First-principles data

## Al2B8MgMo (space group #191)
r2SCAN results
logarithmic mean energy of the phonons that couple: 33.7 meV
London penetration depth without defects in r2SCAN: 54 nm
coherence length without defects in r2SCAN: 193 nm
spread of the superconducting gap over the Fermi surface in r2SCAN: 83 %
product of λ and the phonons' mean square energy in r2SCAN: 1469 meV²

## YScZrB6 (space group P6mm), spin-orbit: if heavy
r2SCAN results
logarithmic mean energy of the phonons that couple: 46.0 meV
London penetration depth without defects in r2SCAN, with any correction for spin-orbit coupling: 47 nm
coherence length without defects in r2SCAN, with any correction for spin-orbit coupling: 6391 nm
product of λ and the phonons' mean square energy in r2SCAN, with any correction for spin-orbit coupling: 1005 meV²

## AlB2Li2 (space group #166)
PBEsol results
logarithmic mean energy of the phonons that couple: 28.4 meV
London penetration depth without defects: 35 nm
coherence length without defects: 117 nm
spread of the superconducting gap over the Fermi surface: 207 %
product of λ and the phonons' mean square energy: 1575 meV²

## C3N2NbTi4 (space group #166), spin-orbit: if heavy
r2SCAN results
logarithmic mean energy of the phonons that couple: 39.0 meV
London penetration depth without defects in r2SCAN, with any correction for spin-orbit coupling: 46 nm
coherence length without defects in r2SCAN, with any correction for spin-orbit coupling: 337 nm
spread of the superconducting gap over the Fermi surface in r2SCAN, with any correction for spin-orbit coupling: 42 %
product of λ and the phonons' mean square energy in r2SCAN, with any correction for spin-orbit coupling: 1070 meV²

## AgSbTe3 (space group #160)
PBEsol results
logarithmic mean energy of the phonons that couple: 8.2 meV
London penetration depth without defects: 40 nm
coherence length without defects: 203 nm
spread of the superconducting gap over the Fermi surface: 36 %
product of λ and the phonons' mean square energy: 72 meV²

## pentatitanium trisilicide (Ti5Si3) (space group #140), spin-orbit: if heavy
r2SCAN results
logarithmic mean energy of the phonons that couple: 23.0 meV
London penetration depth without defects in r2SCAN, with any correction for spin-orbit coupling: 96 nm
coherence length without defects in r2SCAN, with any correction for spin-orbit coupling: 1397 nm
product of λ and the phonons' mean square energy in r2SCAN, with any correction for spin-orbit coupling: 256 meV²

## NV3 (space group #4), spin-orbit: if heavy
r2SCAN results
logarithmic mean energy of the phonons that couple: 27.7 meV
London penetration depth without defects in r2SCAN, with any correction for spin-orbit coupling: 81 nm
coherence length without defects in r2SCAN, with any correction for spin-orbit coupling: 710 nm
product of λ and the phonons' mean square energy in r2SCAN, with any correction for spin-orbit coupling: 433 meV²

## HfPt4TiZr2 (space group #1)
PBEsol results
logarithmic mean energy of the phonons that couple: 12.6 meV
product of λ and the phonons' mean square energy: 85 meV²

## rock-salt InSe (space group Fm-3m)
PBEsol results
logarithmic mean energy of the phonons that couple: 9.1 meV
London penetration depth without defects: 42 nm
coherence length without defects: 79 nm
spread of the superconducting gap over the Fermi surface: 22 %
product of λ and the phonons' mean square energy: 118 meV²

## Ga2InLi (space group #123)
PBEsol results
logarithmic mean energy of the phonons that couple: 10.0 meV
London penetration depth without defects: 28 nm
coherence length without defects: 219 nm
spread of the superconducting gap over the Fermi surface: 33 %
product of λ and the phonons' mean square energy: 150 meV²

## ThTl3 (space group #221)
PBEsol results
logarithmic mean energy of the phonons that couple: 8.0 meV
London penetration depth without defects: 36 nm
coherence length without defects: 5239 nm
product of λ and the phonons' mean square energy: 33 meV²

## CNNbZr (space group #129)
PBEsol results
logarithmic mean energy of the phonons that couple: 27.4 meV
London penetration depth without defects: 39 nm
coherence length without defects: 30 nm
spread of the superconducting gap over the Fermi surface: 27 %
product of λ and the phonons' mean square energy: 1449 meV²

## Al4B4Be3Li (space group #215), spin-orbit: if heavy
r2SCAN results
logarithmic mean energy of the phonons that couple: 48.3 meV
product of λ and the phonons' mean square energy in r2SCAN, with any correction for spin-orbit coupling: 710 meV²

## N5Sc2YZr2 (space group #166), spin-orbit: if heavy
r2SCAN results
logarithmic mean energy of the phonons that couple: 33.5 meV
London penetration depth without defects in r2SCAN, with any correction for spin-orbit coupling: 52 nm
coherence length without defects in r2SCAN, with any correction for spin-orbit coupling: 286 nm
spread of the superconducting gap over the Fermi surface in r2SCAN, with any correction for spin-orbit coupling: 113 %
product of λ and the phonons' mean square energy in r2SCAN, with any correction for spin-orbit coupling: 849 meV²

## Sc4Ir8GaAl2Sn (space group P4/mmm)
PBEsol results
logarithmic mean energy of the phonons that couple: 12.6 meV
product of λ and the phonons' mean square energy: 98 meV²

## MoTc4Si3 (space group I4/mcm)
PBEsol results
logarithmic mean energy of the phonons that couple: 14.9 meV
London penetration depth without defects: 95 nm
coherence length without defects: 11 nm
spread of the superconducting gap over the Fermi surface: 30 %
product of λ and the phonons' mean square energy: 409 meV²

## cubic perovskite BaNbO3 (space group Pm-3m), spin-orbit: if heavy
r2SCAN results
logarithmic mean energy of the phonons that couple: 38.2 meV
product of λ and the phonons' mean square energy in r2SCAN, with any correction for spin-orbit coupling: 474 meV²

## Mg2OSc2 (space group #227)
PBEsol results
logarithmic mean energy of the phonons that couple: 19.6 meV
product of λ and the phonons' mean square energy: 105 meV²

## tetragonal Bi2Pd
PBEsol results
logarithmic mean energy of the phonons that couple: 6.0 meV
London penetration depth without defects: 41 nm
coherence length without defects: 242 nm
spread of the superconducting gap over the Fermi surface: 42 %
product of λ and the phonons' mean square energy: 48 meV²

## BSeZr2 (space group #166), spin-orbit: if heavy
r2SCAN results
logarithmic mean energy of the phonons that couple: 25.3 meV
London penetration depth without defects in r2SCAN, with any correction for spin-orbit coupling: 52 nm
coherence length without defects in r2SCAN, with any correction for spin-orbit coupling: 3773 nm
product of λ and the phonons' mean square energy in r2SCAN, with any correction for spin-orbit coupling: 461 meV²

## N5ScTi4 (space group #87), spin-orbit: if heavy
r2SCAN results
logarithmic mean energy of the phonons that couple: 34.3 meV
London penetration depth without defects in r2SCAN, with any correction for spin-orbit coupling: 41 nm
coherence length without defects in r2SCAN, with any correction for spin-orbit coupling: 49 nm
spread of the superconducting gap over the Fermi surface in r2SCAN, with any correction for spin-orbit coupling: 39 %
product of λ and the phonons' mean square energy in r2SCAN, with any correction for spin-orbit coupling: 1260 meV²

## B4MgNb (space group #191)
PBEsol results
logarithmic mean energy of the phonons that couple: 45.0 meV
London penetration depth without defects: 44 nm
coherence length without defects: 161 nm
spread of the superconducting gap over the Fermi surface: 40 %
product of λ and the phonons' mean square energy: 1688 meV²

## Ho4Sb3 (space group #220)
r2SCAN results
logarithmic mean energy of the phonons that couple: 9.6 meV
London penetration depth without defects in r2SCAN: 104 nm
coherence length without defects in r2SCAN: 135 nm
spread of the superconducting gap over the Fermi surface in r2SCAN: 32 %
product of λ and the phonons' mean square energy in r2SCAN: 75 meV²

## B6MgScTi (space group #191)
r2SCAN results
logarithmic mean energy of the phonons that couple: 56.3 meV
London penetration depth without defects in r2SCAN: 56 nm
coherence length without defects in r2SCAN: 1355 nm
spread of the superconducting gap over the Fermi surface in r2SCAN: 727 %
product of λ and the phonons' mean square energy in r2SCAN: 1482 meV²

## NiSc4Tc3 (space group #229)
PBEsol results
logarithmic mean energy of the phonons that couple: 12.3 meV
London penetration depth without defects: 45 nm
coherence length without defects: 29 nm
spread of the superconducting gap over the Fermi surface: 48 %
product of λ and the phonons' mean square energy: 236 meV²

## Al7Mg (space group #225), spin-orbit: if heavy
r2SCAN results
logarithmic mean energy of the phonons that couple: 26.8 meV
London penetration depth without defects in r2SCAN, with any correction for spin-orbit coupling: 23 nm
coherence length without defects in r2SCAN, with any correction for spin-orbit coupling: 5660 nm
product of λ and the phonons' mean square energy in r2SCAN, with any correction for spin-orbit coupling: 323 meV²

## NNbZr (space group #129)
PBEsol results
logarithmic mean energy of the phonons that couple: 19.1 meV
London penetration depth without defects: 52 nm
coherence length without defects: 62 nm
spread of the superconducting gap over the Fermi surface: 45 %
product of λ and the phonons' mean square energy: 457 meV²

## TiNbC2 (space group R-3m), spin-orbit: if heavy
r2SCAN results
logarithmic mean energy of the phonons that couple: 36.4 meV
London penetration depth without defects in r2SCAN, with any correction for spin-orbit coupling: 42 nm
coherence length without defects in r2SCAN, with any correction for spin-orbit coupling: 120 nm
spread of the superconducting gap over the Fermi surface in r2SCAN, with any correction for spin-orbit coupling: 37 %
product of λ and the phonons' mean square energy in r2SCAN, with any correction for spin-orbit coupling: 1313 meV²

## MgPtGe (space group Pnma)
r2SCAN results
logarithmic mean energy of the phonons that couple: 9.4 meV
London penetration depth without defects in r2SCAN: 47 nm
coherence length without defects in r2SCAN: 904 nm
product of λ and the phonons' mean square energy in r2SCAN: 107 meV²

## BCuScSe2Ti (space group #156), spin-orbit: if heavy
r2SCAN results
logarithmic mean energy of the phonons that couple: 24.7 meV
London penetration depth without defects in r2SCAN, with any correction for spin-orbit coupling: 63 nm
coherence length without defects in r2SCAN, with any correction for spin-orbit coupling: 3771 nm
product of λ and the phonons' mean square energy in r2SCAN, with any correction for spin-orbit coupling: 397 meV²

## AlB4Ti (space group #191)
r2SCAN results
logarithmic mean energy of the phonons that couple: 51.3 meV
product of λ and the phonons' mean square energy in r2SCAN: 1200 meV²

## Be4C4SiZn (space group #115)
r2SCAN results
logarithmic mean energy of the phonons that couple: 35.4 meV
London penetration depth without defects in r2SCAN: 66 nm
coherence length without defects in r2SCAN: 26 nm
spread of the superconducting gap over the Fermi surface in r2SCAN: 41 %
product of λ and the phonons' mean square energy in r2SCAN: 2020 meV²